Calculated properties

Compound	System	Theory	Remark	k_ion (Maxwellian electrons, k_BT = 2 eV) [m³/s]	k_ion (Maxwellian electrons, k_BT = 3 eV) [m³/s]	k_ion (Maxwellian electrons, k_BT = 5 eV) [m³/s]	k_ion (Maxwellian electrons, k_BT = 10 eV) [m³/s]
gaseous c-C4H2F4	name: 3,3,4,4-tetrafluorocyclobutene	binary-encounter-Bethe (BEB) theory on G0W0 levels//ωB97X-D3(BJ)	not checked against measurements	6.5e-17	8.1e-16	7.6e-15	5.4e-14
gaseous B(iPr)3	name: triisopropylborane	binary-encounter-Bethe (BEB) theory on Hartree-Fock orbitals with an ωB97M-V threshold	not checked against measurements	4.9e-16	4.3e-15	3e-14	1.7e-13
gaseous CoCp(NCMe)	name: (acetonitrile)(cyclopentadienyl)cobalt	binary-encounter-Bethe (BEB) theory on G0W0 levels//ωB97X-D3(BJ)	not checked against measurements; a ground state's spin is unsure	1e-15	6e-15	3.2e-14	1.5e-13
gaseous AlMe3(C2H4)	name: (ethylene)trimethylaluminium	binary-encounter-Bethe (BEB) theory on G0W0 levels//ωB97X-D3(BJ)	not checked against measurements	5e-16	4.1e-15	2.7e-14	1.4e-13
gaseous FeS2	name: iron disulfide	binary-encounter-Bethe (BEB) theory on G0W0 levels//ωB97X-D3(BJ)	not checked against measurements; a ground state's spin is unsure; spin-contaminated	4.6e-16	3.5e-15	2e-14	9.3e-14
gaseous SeCl(OtBu)	name: (tert-butoxo)chloroselenium	binary-encounter-Bethe (BEB) theory on G0W0 levels//ωB97X-D3(BJ)	not checked against measurements	5.4e-16	4.3e-15	2.8e-14	1.4e-13
gaseous PdCl	name: palladium monochloride	binary-encounter-Bethe (BEB) theory on G0W0 levels//ωB97X-D3(BJ)	not checked against measurements	4e-16	3e-15	1.8e-14	8.1e-14
gaseous InCl2I	name: dichloroiodoindium	binary-encounter-Bethe (BEB) theory on G0W0 levels//ωB97X-D3(BJ)	not checked against measurements	4.4e-16	3.8e-15	2.5e-14	1.2e-13
gaseous [ZnBr2]2	name: zinc dibromide dimer	binary-encounter-Bethe (BEB) theory on G0W0 levels//ωB97X-D3(BJ)	not checked against measurements	5.7e-16	4.9e-15	3.2e-14	1.6e-13
gaseous SbMe2(OSiMe3)	name: dimethyl(trimethylsiloxo)antimony	binary-encounter-Bethe (BEB) theory on G0W0 levels//ωB97X-D3(BJ)	not checked against measurements	7.3e-16	5.7e-15	3.7e-14	1.9e-13
gaseous MoO2Cl2	name: dichlorodioxomolybdenum	binary-encounter-Bethe (BEB) theory on G0W0 levels//ωB97X-D3(BJ)	not checked against measurements	1.4e-16	1.6e-15	1.3e-14	8.1e-14
gaseous Ni(CO)(N2)	name: carbonyl(dinitrogen)nickel	binary-encounter-Bethe (BEB) theory on G0W0 levels//ωB97X-D3(BJ)	not checked against measurements	7.4e-16	3.7e-15	1.7e-14	7.3e-14